Computed values

Crystal, System, Functional, Remark, ¹⁷⁷Hf principal hyperfine coupling constant (smallest in magnitude) [MHz], Principal component of A(¹⁷⁷Hf) with the second-largest magnitude [MHz], ¹⁷⁷Hf A-tensor eigenvalue of largest magnitude [MHz]
m-HfO2, "defect pair of a Lu-for-Hf substitution and a Lu-for-Hf substitution, charge -1, spin 1/2, about C1 symmetry, nucleus: Hf with 7 O at 2.05 to 2.21 Å, 2.1 Å from the atom with the most spin", HSE06, this charge is never the stable one; the isotropic part lacks core polarization, -19.8, -21.0, -22.8